At the binary-encounter-Bethe (BEB) theory on Hartree-Fock orbitals with an ωB97M-V threshold level, gaseous Al(SiCl3)Cl2 (name: dichloro(trichlorosilyl)aluminium) (remark: this method missed its lab check) shows a peak total electron-impact ionization cross section of 19.7 Å².